Crystal & Symmetry & Case & Method & Remark & Result \\
\hline
(-111) facet of monoclinic HfO$_{2}$ hydroxylated to 2.3 terminal and 2.3 bridging OH sites per nm² & - & band of the O-H stretch of hydrogen-bonded OH bonded to two Hf (3 modes per cell) at the reacting site before the step O-H* + TiCl4 → O-TiCl3* + HCl, 1.3 nm² cell & r2SCAN+rVV10 & such values missed their lab check in r2SCAN+rVV10; rough for a hydrogen-bonded group & anharmonic wavenumber (Morse estimate) 2809 cm-1 \\
Si(100)-(2×1), with one F on each dimer atom & - & etch step (*Si)2(*SiF)SiF + Cl2(g) → (*Si)2SiClF + *SiClF (Cl2 breaking the Si-Si dimer bond), 1.18 nm² cell & r2SCAN+rVV10 & the molecule's second half may instead land elsewhere or escape & zero-point correction to the reaction energy (from the separated reactants to the product) 0.05 eV \\
2H-tungsten diselenide & - & hydrogen interstitial neighboring a molybdenum-on-tungsten substitution, 2H polytype, at the measured lattice, charge +1, Cs symmetry, local vibrational mode: the highest of 3 found about its light atoms & RPBE & - & harmonic wavenumber 1350 cm-1 \\
Rh(111) (clean surface) & - & F atom (in F5W; bonded to W, and to Rh of the surface; one of 2 alike) of the adsorbed product of the step WF6 → WF5* + F*, coverage 1.01 per nm² & PBEsol ΔSCF on r2SCAN+rVV10 geometries & not checked against measurements; the product may have lower forms & core-level F 1s binding-energy shift (relative to F bonded to W in gaseous WF6, after adding the adsorbate-free surface's work function) -3.98 eV \\
HI on I-precovered Mo(321) (6.3 I/nm²) & - & 1.11 nm² cell & rev-vdW-DF2 & an adsorbed state may be short-lived & shortest bond from adsorbate I to surface Mo 2.86 Å; I-H bond length within the adsorbate 1.70 Å \\
3R-molybdenum disulfide & - & scandium-on-molybdenum substitution & HSE06 & a charge may not be stable; not checked against measurements & lowest stable charge -3 e \\
reaction WO2Cl2(g) + 3/2 Si2H6(g) → W(s) + SiCl2(g) + 2 SiO(g) + 9/2 H2(g) & - & - & r2SCAN+rVV10//rev-vdW-DF2 & this method missed its lab check, putting depositions too far uphill & electronic reaction energy 3.96 eV; reaction free energy with each gas at 1 bar (200 °C) 0.76 eV; reaction free energy with each gas at 1 bar (300 °C) 0.16 eV; reaction free energy with each gas at 1 bar (400 °C) -0.45 eV \\
oxygen vacancy in amorphous Ga–Zn–O (Ga:Zn = 1:2) & - & mean over 4 sites with 2 Ga + 1 Zn around the O site & HSE06 & a learned potential made the glass; not checked against measurements; the RPA puts such levels lower in energy & transition level below conduction band (+2/0) -0.05 eV; transition level below conduction band (+2/0, after any downhill hop at each charge) -0.02 eV \\
a-In–Ga–Zn–O with cation ratio In:Ga:Zn = 5:1:6 & - & O atom (neighbours In at 2.06 Å (which has 5 O), In at 2.07 Å (6 O), In at 2.11 Å (6 O)), defect-free, quenched sample 6, 1 eV broadening, energy scale calibrated to ZnO's measured peak & r2SCAN with a full core hole & such values missed their lab check; a learned potential made the glass & onset of the O K-edge absorption (where the cross-section reaches 0.25 Mb) 531.37 eV; centroid of the O K-edge absorption (over 528 to 548 eV) 538.48 eV; peak energy of the O K-edge absorption (1st of 3 peaks) 532.7 eV; peak energy of the O K-edge absorption (2nd of 3 peaks) 537.4 eV; peak energy of the O K-edge absorption (3rd of 3 peaks) 545.3 eV \\
cubic yttrium oxide & - & titanium-on-yttrium substitution, charge 0, spin 1/2, on the Y site with 6 O at a mean 2.28 Å, about S6 symmetry, nucleus: Y with 6 O at 2.25 to 2.32 Å, 3.46 Å from the atom with the most spin, mean of 6 alike & PBEsol on HSE06 geometries & hardly checked against measurements for such a metal; the isotropic part lacks core polarization & isotropic ⁸⁹Y hyperfine coupling a -2.39 MHz; axial ⁸⁹Y hyperfine coupling b (A∥ = a + 2b) -0.08 MHz \\
amorphous In-Zn oxide (In:Zn = 2:1) & - & O atom (bonded to 1 In and 2 Zn; 2.99 Å from the defect) at an O vacancy (charge +2; the missing O was bonded to 4 In; nearest metals In at 2.3 Å, In at 2.4 Å, In at 2.5 Å, In at 2.8 Å and Zn at 3.4 Å) & LAK on r2SCAN geometries & such values missed their lab check; a learned potential made the glass & quadrupole coupling C_Q of ¹⁷O 5.73 MHz \\
hydroxylated anatase TiO2(001), with 4.7 terminal OH per nm² & - & surface Ti atom (bonded to 5 O, and to I of the adsorbate; 1.6 Å below the adsorbate-free surface's top heavy atom; one of 3 alike) beside intact adsorbed HfI4, coverage 0.78 per nm² & PBEsol ΔSCF on r2SCAN+rVV10 geometries & its lab check passed, but had no case like this; the real surface's full reconstruction is left out; less sure, as electrons probably drifted into a level that the hole pulls down; less sure for a transition metal in a compound & core-level Ti 2p3/2 binding-energy shift (relative to the substrate's own line) -0.38 eV \\
MgZnSe$_{2}$ & P-4m2, No. 115 & cobalt interstitial, an ordered alloy, in the growth that favours it most, with chemical potentials relative to the elements of 0 eV for Co & r2SCAN+rVV10 with HSE06 band edges & a lower state may be missing; an unsure finite-size correction; not checked against measurements & formation energy with Fermi level at valence band top (charge +3) 0.02 eV \\
a parallel bilayer of GaS in AbbA AbbA stacking & - & at +4% biaxial strain, sites lettered from the bottom, anions in capitals & optB86b-vdW & not checked against measurements & energy relative to AbbA BccB stacking 79.01 meV per unit cell; interlayer spacing between the facing atomic planes 3.754 Å \\
amorphous indium-gallium oxide (1:2 In:Ga) & - & O atom (bonded to 3 In and 1 Ga; 3.24 Å from the defect) at interstitial H (charge -1; as a hydroxyl; nearest metals In at 2.5 Å, In at 2.5 Å, Ga at 2.5 Å, Ga at 2.6 Å and In at 2.6 Å) & r2SCAN & not checked against measurements; a learned potential made the glass; metals trap two of the electrons, and in HSE06 such forms are almost never as stable as charge +1; without the cell's charged background, about 0.2 eV higher per unit of positive charge; with the core hole its sign may differ & initial-state O 1s binding-energy shift (relative to its element's mean in the defect-free film) 0.01 eV; initial-state O 1s binding-energy shift (relative to the same atom without the defect) -0.57 eV \\
an In vacancy near the interface of pseudomorphic In0.5Ga0.5As on InP(001) & - & 0.8 Å into the InP from interface 1, at a site bonded to 2 As + 2 P & r2SCAN & one site in one model; one charge is only metastable; the same calculation in HSE06 missed its lab check & transition level above valence band of In0.5Ga0.5As (-2/-3) 0.44 eV \\